DFT results

| compound | space group | system | theory | remark | result |
|---|---|---|---|---|---|
| tetragonal InLaC | P4/nmm | on the lattice of LaInO | LDA | doubtful | density of states within about 0.2 eV of the Fermi level 0.830 states/eV per atom |
| Sn2V2CGe3 | Pmm2 | on the lattice of Sn2Si2CGe3 | PBEsol | without LO-TO splitting | top optical phonon 529 cm-1 |